formula & space group & system & theory & remark & surface energy [J/m²] \\
\hline
Al2 As4 In3 Sb1(010) surface & Imm2, #44 & 8.5-Å-thick slab & PET-OMAD-S (machine-learned potential) & - & 0.57 \\
Al1 O2 Rb1(110) surface & I-42d, #122 & 15.8-Å-thick slab & rMS-RPBEl & doubtful: it includes the strain energy of another functional's geometry & 0.99 \\
Cu1 Ga1 Se3 Zr1(110) surface & Cmcm, #63 & 10.8-Å-thick slab & MS1 & doubtful: it includes the strain energy of another functional's geometry & 0.39 \\
orthorhombic Ti3Sn(010) surface & - & 10.4-Å-thick slab & r2SCAN meta-GGA & - & 1.68 \\